{"compound": "the gas-phase ion-pair formation e⁻ + V(OH)(OEt)3 → V(OH)(OEt)2⁺ + OEt⁻ + e⁻", "method": "r2SCAN-D4//ωB97X-D3(BJ)", "remark": "not checked against measurements", "thermochemical onset at 0 K [eV]": 8.50}
{"compound": "gas-phase dissociative electron attachment e⁻ + BPhCl2 → BCl2 + Ph⁻", "method": "CCSD(T)//ωB97X-D3(BJ)", "remark": "not checked against measurements", "thermochemical onset at 0 K [eV]": 4.01}
{"compound": "gas-phase dissociative ionization e⁻ + Se(NH2)(OtBu) → Se(OtBu)⁺ + NH2 + 2 e⁻", "method": "PBE0-D3(BJ)//ωB97X-D3(BJ)", "remark": "not checked against measurements", "thermochemical onset at 0 K [eV]": 10.66}
{"compound": "the gas-phase ion-pair formation e⁻ + Te(NHMe)(NEtMe) → Te(NEtMe)⁻ + NHMe⁺ (rearranged) + e⁻", "method": "CCSD(T)//ωB97X-D3(BJ)", "remark": "not checked against measurements", "thermochemical onset at 0 K [eV]": 6.30}